Computed values

Crystal & Symmetry & Theory & Remark & Mixing enthalpy with respect to P2 Y$_{2}$TaNbO$_{8}$ and P2 Al$_{2}$TaNbO$_{8}$ [meV/atom] \\
\hline
YAlTaNbO8 & P2 & MACE-MPA-0 (machine-learned potential) & doubtful: the cell and its end members may not have kept one structure & 59.39 \\